1. Cs3SeF (space group Pm-3m, cubic): diffusion Monte Carlo on cohesion (with LDA's fixed nodes, against r2SCAN+rVV10) diffusion Monte Carlo correction to the cohesive energy -0.11 eV atom⁻¹
2. ZrLi2Br4Cl2 (space group Cc, monoclinic): diffusion Monte Carlo on cohesion (with LDA's fixed nodes, against r2SCAN) diffusion Monte Carlo correction to the cohesive energy 0.09 eV atom⁻¹
3. Ca2NI (space group R-3m, rhombohedral): diffusion Monte Carlo on cohesion (with LDA's fixed nodes, against r2SCAN+rVV10) diffusion Monte Carlo correction to the cohesive energy -0.29 eV atom⁻¹
4. iodine monobromide (IBr) (space group Cmcm, orthorhombic): diffusion Monte Carlo on cohesion (with LDA's fixed nodes, against r2SCAN+rVV10) diffusion Monte Carlo correction to the cohesive energy -0.19 eV atom⁻¹